We ran ωB97M-V//ωB97X-D3(BJ) on gaseous Zr(OMe)3(OSiMe3) (name: trimethoxo(trimethylsiloxo)zirconium) and found that its O 2p contribution to the orbital from which the electron is removed in vertical ionisation is 44 %, its C 2p contribution to the orbital from which the electron is removed in vertical ionisation is 40 %, its H 1s contribution to the orbital from which the electron is removed in vertical ionisation is 6 %, its Si 3p contribution to the orbital from which the electron is removed in vertical ionisation is 4 % and its root-mean-square orbital radius r_rms of the electron removed by vertical ionization is 2.4 Å.

When gaseous Pd(OH)(dmap) (name: (1-dimethylamino-2-propoxo)(hydroxo)palladium) is calculated with ωB97M-V//ωB97X-D3(BJ), the O 2p contribution to the orbital from which the electron is removed in vertical ionisation is 64 %, the Pd 4d contribution to the orbital from which the electron is removed in vertical ionisation is 24 %, the H 1s contribution to the orbital from which the electron is removed in vertical ionisation is 6 % and the root-mean-square orbital radius r_rms of the electron removed by vertical ionization is 1.6 Å.